With PBEsol, we obtain for Ti2N2O [Cmc21] a mean atomic volume of 16.2 Å³ per atom.